Calculated properties

DFT-r2SCAN run on ordered Sn0.5Si0.5S0.5Se1.5, two-dimensional crystal (remark: doubtful) finished: VBM depth below vacuum = 5.86 eV